At the DFT (PBEsol) level, gallium replacing zinc in Mg-Sc-Zn compound MgSc2Zn [P4mm, No. 99] (substituted fraction x = 1/8) shows a mean density of states in a window of roughly ±0.4 eV centred on EF of 0.964 states/eV per atom. At the r2SCAN+SOC level, neutral interstitial argon in Y-Ru-Au compound Y5Ru2Au [Fmmm, No. 69] (32-atom simulation cell, with respect to the elemental phases) (remark: doubtful: it includes the strain energy of another functional's geometry) shows a ΔEf of 3.55 eV. According to hybrid DFT (HSE06), neutral scandium on the silver site in La-Sc-Ag compound La2ScAg [P4mm, No. 99] (32-site supercell) has a mean density of states in a window of roughly ±0.4 eV centred on EF of 1.101 states/eV per atom. According to DFT-LDA, a free-standing 2D crystal of vanadium platinum sulfide VPtS4 [C2/m, No. 12] (thickness 1 layer) has a calculated bandgap of 0.00 eV.